Calculated properties

- ordered TiGe0.5Si1.5 in C2, (100)-oriented surface, 4.2 Å slab: PET-MAD-S 1.6 (machine-learned potential) surface energy 1.46 J/m2
- BiSnCuAu in P3m1, (11-20)-oriented surface, 4.4 Å slab: PBE work function 4.26 eV
- ordered CrCl1.5Br1.5, 2D sheet: LDA (remark: doubtful) electron affinity 4.73 eV
- Ga2NP in P3m1, S_N (site 1 of 2), on 1 of 8 sublattice sites: PBEsol substitution energy -0.38 eV
- BaWO4 in I41/amd, (110) surface, 11.3 Å film: r²SCAN surface energy 0.44 J/m2
- Al2AgTi in P4/mmm, (110)-oriented surface, 6.1 Å slab: PBEsol work function 4.28 eV
- BiCuSeO in P4/nmm, neutral Cu vacancy, 32-atom cell, from the pure elements: PBE defect formation energy 0.07 eV
- ScAlO3 in R3c: PBE hole mass (harmonic mean over directions) 1.116 m_e
- GaInPAs in I212121, Se_As, on 1 of 8 sublattice sites: PBE lattice constant a 5.884 Å, lattice constant b 5.887 Å, lattice constant c 11.67 Å, mean distance from the doped site to its 4 nearest neighbours 2.673 Å, change in volume per atom 1.343 %
- NbTa2C3 in Immm, (001)-oriented surface, 9.4 Å slab: PBEsol density of states within about 0.2 eV of the Fermi level 0.407 states/eV per atom
- PtSnS2Se2 in P3m1, neutral Se_Pt, 24-atom supercell, elemental reference states: SCAN (remark: doubtful: it includes the strain energy of another functional's geometry) defect formation energy 2.48 eV
- copper aluminate spinel: PBE+U (remark: doubtful: the average over energy may be far from the value at the Fermi level itself, and can even change the other way) density of states within about 0.4 eV of the Fermi level 0.400 states/eV per atom, spin polarisation near the Fermi level -95.54 %
- ordered Mg0.5Zn0.5Te in P3m1, (11-20)-oriented surface, 8.9 Å slab: PBE0@PBE electron affinity 2.87 eV
- Cd2BaSb2 in P-3m1, (10-11)-oriented surface, 11.2 Å slab: PBEsol electron affinity 3.45 eV
- CrTiC2 in R-3m, (11-20)-oriented surface, 7.3 Å slab: PET-OMat-S (machine-learned potential) surface energy 2.51 J/m2
- ZrTiGeSi3 in C2: PBE density of states within about 0.2 eV of the Fermi level 0.348 states/eV per atom
- Pb3Sn2Si3 in P3m1: PBE lattice constant a 4.415 Å, lattice constant c 15.21 Å, density 6.099 g/cm³, mean distance to the nearest neighbour 2.688 Å, shortest distance between two atoms 2.605 Å
- MnCo2Pd in P4mm, (110) surface, 5.8 Å film: MACE-MPA-0 (machine-learned potential) surface energy 1.83 J/m2
- 4H-silicon carbide, (10-10)-oriented surface, H-capped slab of thickness 8.0 Å: PET-OMat-S (machine-learned potential) surface energy relative to the bulk and H2 molecules -0.166 J/m²
- VScB2 in P21/m, (010)-oriented surface, 4.6 Å slab: r²SCAN+rVV10 density of states within about 0.2 eV of the Fermi level 0.549 states/eV per atom
- ordered AlAs0.5Sb0.5 in R3m: PBEsol lattice constant a 4.189 Å, lattice constant c 20.57 Å
- MgCaF4 in Cmmm, (010)-oriented surface, 7.1 Å slab: LAK ionization energy 9.04 eV
- NbRuO4 in F222: PBE (remark: doubtful) density of states within about 0.4 eV of the Fermi level 0.475 states/eV per atom, spin polarisation near the Fermi level -16.09 %
- cubic zinc telluride, neutral Zn_Te, supercell size: 32 atoms: PBE net spin moment of the cell 2 μB, largest spin moment on one atom 0.190 μB
- ordered MgAl0.5In0.5 in P2/m, neutral Vac_Al, 32-atom supercell, elemental reference states: PBEsol defect formation energy 0.53 eV
- AlAuO2 in R-3m, N_O, on 1 of 14 sublattice sites: PBE calculated widest gap near the Fermi level 0.815 eV, calculated gap between filled and empty levels 0.000 eV
- BiSbTe3, 2D sheet: r²SCAN electron affinity 4.14 eV
- ZrHfS3Se in P3m1, As_Se (next to 3 Hf), on 1 of 6 sublattice sites: MACE-MPA-0+D3(BJ) (machine-learned potential) substitution energy 2.09 eV
- barium cuprate (BaCuO2) in Cmcm: PBEsol+D3(BJ) density of states within about 0.4 eV of the Fermi level 0.182 states/eV per atom
- WTi3 in Fm-3m: MACE-MPA-0 (machine-learned potential) volume 16.3 Å³/atom
- Al4Ba in Immm, neutral Vac_Al (5-fold site), -3% biaxial (100) strain, 25-atom supercell, Ba-rich conditions: PBEsol (remark: doubtful: it includes the strain energy of another functional's geometry) defect formation energy 0.90 eV
- AlAs, (110) film, about 14 Å thick, with P for the outermost As: revPBE+D3 electron affinity 4.38 eV